Sc2TeSe3 [P1, No. 1], -1.5% biaxial strain in the (010) plane by DFT-r2SCAN -> lattice constant a 6.638 Å, lattice constant b 6.871 Å, lattice constant c 7.484 Å, density 4.884 g/cm³, mean distance to the nearest neighbour 2.624 Å, shortest distance from Se to its first shell of neighbours 2.380 Å
RbCdYBr5Cl [P1, No. 1], +2% uniaxial strain along [001] by DFT-r2SCAN -> lattice constant a 7.082 Å, lattice constant b 7.113 Å, lattice constant c 7.659 Å, density 3.554 g/cm³, mean distance to the nearest neighbour 2.794 Å, shortest distance from Y to its first shell of neighbours 2.631 Å
LiTlBr2 [Cmcm, No. 63] by DFT-r2SCAN -> lattice constant a 4.277 Å, lattice constant b 14.88 Å, lattice constant c 7.535 Å, density 5.142 g/cm³, mean distance to the nearest neighbour 2.732 Å
Fe3Al2Si [P-3m1, No. 164] by DFT-PBEsol -> lattice constant a 3.953 Å, lattice constant c 4.856 Å, density 6.307 g/cm³, mean distance to the nearest neighbour 2.406 Å
SrO2 [C2/c, No. 15] by DFT-PBEsol -> lattice constant a 7.174 Å, lattice constant b 3.824 Å, lattice constant c 7.366 Å, density 4.460 g/cm³, mean distance to the nearest neighbour 1.840 Å, β of the conventional cell 118.2 ° [expt.: SrO2 (I4/mmm): density = 4.78 g/cm³]
AlB2N3 [Cm], -1% uniaxial strain along [100] by r²SCAN+rVV10 -> lattice constant a 5.671 Å, lattice constant b 2.631 Å, lattice constant c 7.008 Å, density 2.948 g/cm³, mean distance to the nearest neighbour 1.535 Å, shortest distance from Al to its first shell of neighbours 1.824 Å
AlTe [C2/m, No. 12] by r²SCAN+D3(BJ) -> lattice constant a 7.094 Å, lattice constant b 4.101 Å, lattice constant c 8.639 Å, density 4.085 g/cm³, mean distance to the nearest neighbour 2.609 Å, mean distance from Te to its 3 nearest neighbours 2.675 Å
PdAuZn [I4mm, No. 107] by DFT-r2SCAN -> lattice constant a 2.945 Å, lattice constant c 10.51 Å, density 13.43 g/cm³, mean distance to the nearest neighbour 2.628 Å, shortest distance from Pd to its first shell of neighbours 2.587 Å, longest distance from Pd to its first shell of neighbours 2.945 Å